| formula | case | theory | remark | migration barrier of the Al_Cu–V_Cu complex in the [110] direction [eV] | migration barrier of the Al_Cu–V_Cu complex in the [-110] direction [eV] | migration energy of the Al interstitial or interstitialcy along [110] [eV] | migration energy of the Al interstitial or interstitialcy along [-110] [eV] |
|---|---|---|---|---|---|---|---|
| Al diffusion along the coincidence interface of Cu(001) with TiN(001) | matched at 13:9 surface cells, rotated by 33.7°, TiN strained by 1.5% and 1.5% | RPBE | the same calculation in r2SCAN missed its lab check; an idealized interface | 0.77 | 0.77 | 0.94 | 0.94 |